Computed values

When Li2CaThS4 (space group P2/m) is calculated with r2SCAN, the nearest neighbours (Li–S) is 2.68 Å, the nearest neighbours (Th–S) is 2.74 Å and the nearest neighbours (Ca–S) is 2.82 Å.
We ran r2SCAN on TlCu(BF4)2 (space group R-3) and found that its r2SCAN gap without the coupling is 1.68 eV.